{"formula": "Ag5Pb2O6", "sg": "P-31m", "case": "(21-30) surface plane", "xc": "r2SCAN", "surface energy γ [J m-2]": 0.7}
{"formula": "spinel LiGaCr4O8", "case": "(100) surface plane", "xc": "r²SCAN+U", "surface energy γ [J m-2]": 1.3}
{"formula": "Sc3Ti4Ge2N10", "sg": "P-3m1", "xc": "r2SCAN", "r2SCAN resistivity of a square wire of width 8 nm at 300 K, including any spin-orbit correction [uOhm cm]": 81.9, "Drude relaxation time at 300 K (r2SCAN, with any spin-orbit correction) [fs]": 4.6, "Ziman resistivity ρe-ph at T = 77 K (r²SCAN plus SOC correction, if any) [uOhm cm]": 9.80, "unscreened plasma frequency (r2SCAN, spin-orbit corrected where applicable) [eV]": 3.15, "phonon-limited (1/ρ)(dρ/dT) at T = 300 K [% per K]": 0.425, "resistivity along the most resistive direction divided by that along the least resistive (r²SCAN, any spin-orbit correction included)": 319.18}
{"formula": "Ba4NiO5", "sg": "Immm", "xc": "r²SCAN+U", "incompressibility [GPa]": 88}